Computed values

Calculations on Si migration by the vacancy mechanism in Ni (Fm-3m) (path: the lowest for long-range travel, on Ni's site, paired with a vacancy of Ni) with RPBE (remark: a rival form or path lies close; this method missed its lab check) yield a migration volume (positive if pressure raises the barrier) of 1.9 Å3, a rate of change of the diffusion barrier with equibiaxial tensile strain in the (111) plane, lowest value over orientations of -38 meV/%, a strain derivative of the migration barrier for biaxial strain in the (111) plane (tensile positive), maximum over orientations of -12 meV/%, a minimum strain derivative of the migration barrier over orientations, uniaxial stress along [100] (tensile strain positive) of -68 meV/% and a highest change in migration barrier per unit tensile strain over all orientations, uniaxial stress along [100] of 25 meV/%. With LAK on r²SCAN geometries, we obtain for an In atom (bonded to 5 O; 2.58 Å from the defect) at interstitial H (charge -1; as a hydroxyl; nearest metals Ga at 2.3 Å, Ga at 2.6 Å, In at 2.6 Å, Ga at 2.7 Å and In at 2.7 Å) in indium gallium oxide (amorphous, 1 In per 1 Ga) (remark: such values missed their lab check, which had only other elements; a learned potential made the glass; metals trap two of the electrons, and in HSE06 such forms are almost never as stable as charge +1; includes a lasting rearrangement of the glass) a ¹¹⁵In NMR quadrupolar coupling parameter C_Q of -178 MHz. Calculations on gold impurity atoms dissolved in AlRh (Pm3̄m, #221) (rich limits from the elemental reference phases or the onset of spontaneous vacancy formation, neglecting secondary compound phases) with DFT (r2SCAN) (remark: this method missed its lab check) yield an equilibrium E_a for Al-vacancy-assisted diffusion from the ground-state site, Rh-rich of 2.76 eV and an activation energy for Al-vacancy-mediated diffusion at equilibrium under Al-rich conditions, referenced to the most stable site of 6.21 eV. With hybrid DFT (HSE06), we obtain for Pt on Si's site next to interstitial F in diamond cubic Si (Fd-3m) (net spin 0 μB at charge +1 and 1 μB at charge 0, in a metastable form at charge 0) (remark: it has rearranged away from the named sites; from an extrapolated curve; such barriers missed their lab check, and real ones can be far lower) a classical electron capture barrier at charge +1 from the configuration coordinate diagram of 0.13 eV and a classical barrier for hole capture at charge state 0 (configuration-coordinate diagram) of 1.60 eV. Calculations on an extra Y atom in phosphosilicate glass with one P to eight Si (charge state q = +2, electron chemical potential at midgap, average over the cells' most stable sites) with DD-PBE0 on r²SCAN geometries (remark: not checked against measurements; the glass is a bond-switching model; charge or spin leaves the guest in some cells) yield a solution energy relative to a free yttrium atom of -6.11 eV. With DD-PBE0 on HSE06 geometries, we obtain for C on Ge's site next to a vacancy of Ge in diamond-cubic Ge (Fd-3m) (at the measured lattice, charge -3, spin 1/2, about Cs symmetry, nucleus: Ge with 4 Ge at 2.44 to 2.48 Å, 3.55 Å from the atom with the most spin) (remark: the isotropic part lacks core polarization) an isotropic ⁷³Ge hyperfine constant of -9.34 MHz and a ⁷³Ge dipolar hyperfine constant T (A∥ = a_iso + 2T) of -2.20 MHz. With DFT (r2SCAN), we obtain for an O atom (bonded to 2 In and 2 Zn; 2.57 Å from the defect) at interstitial H (charge -1; as H on metal; nearest metals In at 1.9 Å, In at 2.0 Å, In at 2.6 Å, In at 3.2 Å and In at 3.5 Å) in indium zinc oxide (amorphous, 1 In per 1 Zn) (remark: not checked against measurements; a learned potential made the glass; usually not the lowest form at this charge; without the cell's charged background, about 0.2 eV higher per unit of positive charge; with the core hole its sign may differ) an O 1s BE shift (initial state only) vs. mean O BE of the defect-free film of -0.43 eV and a change in the atom's initial-state O 1s binding energy on introducing the defect of -0.28 eV. With r²SCAN+rVV10, we obtain for the reaction Al(CH3)2* → AlCH3* + CH3* (decomposition of an adsorbed fragment; the group's CH3 moves to a surface In atom that is bonded to its site, and its Al atom bonds to a surface P atom that is two bonds from its site) at two bonded surface atoms (In-CH3 and P-Al(CH3)2) on otherwise unpassivated InP(110) surface (surface supercell of 1.47 nm²) (remark: not checked against measurements; the initial surface has a lower form; the surface rearranged as it relaxed) an energy of the products relative to the reactants of 0.19 eV.